[rev-vdW-DF2] conversion of adsorbed Ta(CH3)3Cl2 and adsorbed AlCl3 into adsorbed Ta(CH3)3Cl and adsorbed AlCl4 on Al-terminated Al3Ta(110) (remark: the barrier may be too low, as DFT didn't follow the whole path): Ta-Cl separation at the saddle point for the dissociating bond = 3.30 angstrom, Cl-Al bond length in the transition state (forming bond) = 3.00 angstrom, modulus of the imaginary harmonic frequency of the transition structure on a rigid slab = 39 cm^-1, net Bader charge on the adsorbate in the activated complex = -1.94 e, change in forward activation energy on including zero-point energy = -0.02 eV
[rev-vdW-DF2] the reaction Ta(HCl)(NH2)* → Ta(NH2)* + HCl* on N-terminated ε-TaN(10-11) (remark: freeing the products takes more than this barrier; the barrier may be far too high, as the path may not begin at the reactant's lowest pose; a reactant or product has no intact minimum; further bonds break past the saddle): Ta-Cl separation at the saddle point for the dissociating bond = 2.81 angstrom, modulus of the imaginary harmonic frequency of the transition structure on a rigid slab = 23 cm^-1, net Bader charge on the adsorbate in the activated complex = -0.07 e, change in forward activation energy on including zero-point energy = -0.03 eV